{"formula": "MgCdAgInS4", "sg": "Cm, No. 8", "xc": "PET-MAD-S 1.6 (machine-learned potential)", "Hill-averaged shear modulus GH [GPa]": 15.01, "Hill-averaged Young's modulus [GPa]": 41.22, "highest zone-center phonon frequency of the computed cell [cm^-1]": 381.6, "ΔE_mix vs. Cm Mg2AgInS4 and Cm Cd2AgInS4 [meV per atom]": -0.109, "Poisson's ratio (Voigt–Reuss–Hill average)": 0.373, "isotropic aggregate VP [km s⁻¹]": 4.217}
{"formula": "PdFe2Cu2Ni2", "sg": "P-1, No. 2", "xc": "EAM (force field)", "Hill-averaged shear modulus GH [GPa]": 43.62, "Hill-averaged Young's modulus [GPa]": 118.4, "highest zone-center phonon frequency of the computed cell [cm^-1]": 255.4, "Poisson's ratio (Voigt–Reuss–Hill average)": 0.357, "isotropic aggregate VP [km s⁻¹]": 4.642, "shear sound speed (polycrystalline) [km s⁻¹]": 2.190}
{"formula": "CuAl2Se3I", "sg": "Cm, No. 8", "xc": "PBEsol", "Hill-averaged shear modulus GH [GPa]": 21.78, "Hill-averaged Young's modulus [GPa]": 55.62, "Poisson's ratio (Voigt–Reuss–Hill average)": 0.277, "isotropic aggregate VP [km s⁻¹]": 3.906, "shear sound speed (polycrystalline) [km s⁻¹]": 2.169}
{"formula": "ZrNi5Al4", "sg": "P4/mmm", "xc": "EAM (force field)", "Hill-averaged shear modulus GH [GPa]": 20.96, "Hill-averaged Young's modulus [GPa]": 58.48, "elastic constant C11 [GPa]": 92.36, "elastic constant C12 [GPa]": 90.38, "elastic constant C13 [GPa]": 93.29, "elastic constant C33 [GPa]": 114.7}
{"formula": "Sr2AgAl", "sg": "P21/m", "xc": "PET-OMat-S (machine-learned potential)", "remark": "doubtful: it relaxed to a cell whose proportions differ from the given one's by over 8%", "Hill-averaged shear modulus GH [GPa]": 9.26, "Hill-averaged Young's modulus [GPa]": 24.89, "Poisson's ratio (Voigt–Reuss–Hill average)": 0.344, "isotropic aggregate VP [km s⁻¹]": 3.171, "shear sound speed (polycrystalline) [km s⁻¹]": 1.547, "ΘD (elastic) [K]": 160.9}
{"formula": "Pb2HgF6", "sg": "Immm, No. 71", "xc": "PET-MAD-S 1.6 (machine-learned potential)", "Hill-averaged shear modulus GH [GPa]": 20.59, "Hill-averaged Young's modulus [GPa]": 56.92, "Poisson's ratio (Voigt–Reuss–Hill average)": 0.382, "isotropic aggregate VP [km s⁻¹]": 3.607, "shear sound speed (polycrystalline) [km s⁻¹]": 1.575, "ΘD (elastic) [K]": 209.2}
{"formula": "MgCe6Sn", "sg": "P4/mmm, No. 123", "xc": "PET-OMat-S (machine-learned potential)", "Hill-averaged shear modulus GH [GPa]": 27.18, "Hill-averaged Young's modulus [GPa]": 64.87, "elastic constant C11 [GPa]": 59.07, "elastic constant C12 [GPa]": 24.07, "elastic constant C13 [GPa]": 22.03, "elastic constant C33 [GPa]": 63.09}
{"formula": "MgBeHg8S4Se6", "sg": "C2", "xc": "SevenNet-0 (machine-learned potential)", "Hill-averaged shear modulus GH [GPa]": 12.28, "Hill-averaged Young's modulus [GPa]": 33.73, "highest zone-center phonon frequency of the computed cell [cm^-1]": 455.4, "ΔE_mix vs. Imm2 MgHg4S2Se3 and Imm2 BeHg4S2Se3 [meV per atom]": -4.840, "Poisson's ratio (Voigt–Reuss–Hill average)": 0.373, "isotropic aggregate VP [km s⁻¹]": 2.986}